Simulation summary

Cl adsorbed on clean Al(110), coverage 17.8 nm⁻², surface unit cell of 0.90 nm² by r2SCAN+rVV10 (remark: a rebuilt layer, which a real surface needn't reach; from a provisional projection) => mean Cl-Al ICOHP (added Cl bonded to 1 Al) -7.30 eV, mean Cl-Al bond order ICOBI (added Cl bonded to 1 Al) 0.92
interstitial O2 molecule in 2:1:2 amorphous In-Ga-Zn oxide (ratio In:Ga:Zn), Fermi level at the CBM, referenced to gas-phase O2 by DFT-r2SCAN (remark: a learned potential made the glass; not checked against measurements, and a related check on crystals missed; without dispersion) => standard deviation over sites beside voids of the formation energy (charge 0) 0.38 eV, standard deviation over sites beside voids of the formation energy (charge -1) 0.36 eV, standard deviation over sites beside voids of the formation energy (charge -2) 0.32 eV